Computed values

According to G0W0@ωB97X-D3(BJ)//ωB97X-D3(BJ), gaseous HfPhCl3 (name: trichloro(phenyl)hafnium) (remark: not checked against measurements) has an ionization energy of occupied level 1, counted from the highest, degenerate levels grouped of 9.5 eV, an ionization energy of occupied level 2, counted from the highest, degenerate levels grouped of 10.3 eV, an ionization energy of occupied level 3, counted from the highest, degenerate levels grouped of 11.8 eV, an ionization energy of occupied level 4, counted from the highest, degenerate levels grouped of 12.1 eV, an ionization energy of occupied level 5, counted from the highest, degenerate levels grouped of 12.4 eV and an ionization energy of occupied level 6, counted from the highest, degenerate levels grouped of 12.6 eV.